Calculated properties

W3Ag (Pm-3m), neutral Ag-on-W antisite, 32-atom cell, W-rich | DFT-PBEsol | formation enthalpy: -1.1 eV
GaRh2Ta (#123) | PET-MAD-S 1.6 (machine-learned potential) | bulk modulus K: 206 GPa
NaCNS(010) surface (#62), 10.0 Å thick layer | HSE12s | calculated direct band gap: 5.164 eV
AlGa2Ca4 (#166) | DFT (r2SCAN) | lattice parameter along the a axis: 5.161 Å | lattice parameter c: 25.35 Å | crystal density: 2.784 g cm⁻³ | avg. NN distance rNN: 3.149 Å | shortest interatomic distance d_min: 3.113 Å
Sc3SiSe2(010) surface (#71), 10.8 Å thick layer | DFT (r2SCAN) | E_surf: 0.7 J/m^2
CuPbAsO4 (P-1), neutral Cu-on-Pb antisite, 28-atom cell | vdW-DF-cx | total magnetic moment per cell: 1 μ_B | largest atomic spin magnetic moment: 0.390 μ_B
lithium cadmium borate (LiCdBO3) (#2), (001) surface plane, 11.0 Å thick layer | DFT-PBEsol | E_vac − E_CBM: 3.3 eV
Al3AuNi4 (#123), substitutional Zn on the Al site (ZnAl) (site 1 of 3), 1 out of 12 | hybrid DFT (HSE06) | average DOS within approximately ±0.4 eV of the Fermi level: 0.362 states/eV per atom
CoRuSc2 (#123), substitutional Pd on the Co site (PdCo), 1 out of 8 | hybrid DFT (HSE06) | ΔE_sub: -1.9 eV
La5As4Bi (R-3m), (11-20) surface, 6.5 Å film | hybrid DFT (HSE06) | work function: 3.5 eV
AlGa3P3Sb (#160), neutral P vacancy (VP) (next to 4 Ga), 32-atom cell, chemical potentials of the pure elements | DFT-PBEsol (remark: doubtful) | formation enthalpy: 1.8 eV
SnSiGe2 (#26) | hybrid DFT (HSE06) | calculated largest Eg near the Fermi energy: 0.366 eV | calculated occupied-unoccupied gap: 0.366 eV
ThCr2Si2-type Co2SrSi2(100) surface (#139), 7.8 Å thick layer | BLYP (remark: doubtful: it includes the strain energy of another functional's geometry) | E_surf: 1.1 J/m^2
PtPd8As2 (C2/m), (110) surface, 7.7 Å film | hybrid DFT (HSE06) | calculated VBM–CBM gap: 0.0 eV
Ag2MnF6 (C2/m) | DD-r2SCANH | calculated largest Eg near the Fermi energy: 3.132 eV | calculated occupied-unoccupied gap: 3.132 eV | largest atomic spin magnetic moment: 2.754 μ_B
Ti2CaO4 (#63), substitutional Ta on the Ti site (TaTi), 1 out of 12 | hybrid DFT (HSE06) | average DOS within approximately ±0.4 eV of the Fermi level: 0.104 states/eV per atom
Ti2SiGe3 (#21), substitutional Al on the Si site (AlSi), 1 out of 6 | DFT-PBEsol | average DOS within approximately ±0.4 eV of the Fermi level: 0.410 states/eV per atom
TlNa2PO4 (#121), substitutional N on the O site (NO), 1 out of 16 | DFT (r2SCAN) | ΔE_sub: 5.0 eV
CrSc6Te2 (#189), substitutional Se on the Te site (SeTe), 1 out of 6 | r2SCAN+SOC | average DOS within approximately ±0.4 eV of the Fermi level: 0.730 states/eV per atom
SnSi7C2Ge6 (Imm2), neutral Si-on-Ge antisite (site 1 of 3), 32-atom cell, from the pure elements | SevenNet-0 (machine-learned potential) (remark: doubtful: it relaxed to a cell whose proportions differ from the given one's by over 8%) | formation enthalpy: 0.0 eV
RhIrLaSb2 (#129), neutral Sb vacancy (VSb) (4-fold site), 30-atom cell, chemical potentials of the pure elements | DFT-PBEsol | formation enthalpy: 2.5 eV
In2PAs (Cm), neutral In vacancy (site 2 of 8), 32-atom cell, from the pure elements | N12 (remark: doubtful: it includes the strain energy of another functional's geometry) | formation enthalpy: 4.2 eV
PuAl3 (Pm-3m) | DFT-PBEsol | average DOS within approximately ±0.4 eV of the Fermi level: 1.066 states/eV per atom | largest atomic spin magnetic moment: 4.826 μ_B
GaIn3Te4 (#166) | hybrid DFT (HSE06) (remark: doubtful: it includes the strain energy of another functional's geometry) | ΔEf: -0.3 eV atom⁻¹
Sn3AgAu3 (#148) | DFT-PBEsol | lowest zone-centre optic mode frequency (negative when imaginary): 30.45 1/cm
Zr2GaC (R3m), (11-20) surface, 8.2 Å film | DFT (r2SCAN) | work function: 2.7 eV
AlGaAsSb (#115), substitutional P on the As site (PAs), 1 out of 8 | RS-DDH | calculated largest Eg near the Fermi energy: 1.030 eV | calculated occupied-unoccupied gap: 1.030 eV
In11Ti5 (#99), substitutional Zn on the In site (ZnIn) (site 6 of 7), 1 out of 22 | r2SCAN+SOC | average DOS within approximately ±0.4 eV of the Fermi level: 0.510 states/eV per atom
Y2K2Si2SeS7 (#1) | DFT (r2SCAN) (remark: doubtful) | me*: 1.50 m0
ZrHfLa4O10 (#38), neutral O vacancy (VO) (next to 1 Hf), supercell size: 48 atoms | hybrid DFT (HSE06) | largest host-atom relaxation distance: 0.129 Å
Pt2Nb (#71), substitutional In on the Pt site (InPt), 1 out of 18 | optB88-vdW (remark: doubtful: it includes the strain energy of another functional's geometry) | ΔE_sub: 1.2 eV
In3Sr2 (#43) | DFT (r2SCAN) | mean atomic volume: 32 A^3/atom